[HSE06] Ca3Cu4Si2 (C2/m), (010) surface, 8.0 Å film: work function = 3.72 eV